DFT results

## Zr2TaZn6 (P6/mmm)
DFT-r2SCAN results
avg. Im ε_inter for λ from 800 to 2500 nm: 24

## TiV2B4 (Immm)
DFT-r2SCAN results
avg. Im ε_inter for λ from 800 to 2500 nm: 42

## K2Mg5Pb3 (I4/mmm)
DFT-r2SCAN results
avg. Im ε_inter for λ from 800 to 2500 nm: 11

## LaIr2Si (I41/amd)
DFT-r2SCAN results
avg. Im ε_inter for λ from 800 to 2500 nm: 30

## Y2Pt4InGe3 (P-4m2)
DFT-r2SCAN results
avg. Im ε_inter for λ from 800 to 2500 nm: 24

## Fe3Rh4Si (I4/mmm)
DFT-r2SCAN results
avg. Im ε_inter for λ from 800 to 2500 nm: 28

## ordered Hf1.5Zr0.5Ag (P4mm)
DFT-r2SCAN results
avg. Im ε_inter for λ from 800 to 2500 nm: 32

## Y8InS4 (I4/m)
r2SCAN+rVV10 results
avg. Im ε_inter for λ from 800 to 2500 nm: 31